Calculated properties

Q: What does harmonic transition-state theory on RPBE//rev-vdW-DF2 give for the decomposition of surface-bound BF2 to surface-bound BF and fluorine adatom on Ir(100)?
A: The log10 of the forward rate constant in s⁻¹ (200 °C) is 2.2, the log10 of the forward rate constant in s⁻¹ (300 °C) is 3.9, the log10 of the forward rate constant in s⁻¹ (400 °C) is 5.1 and the log10 of the backward rate constant in s⁻¹ (300 °C, per site at unit coverages) is 7.2.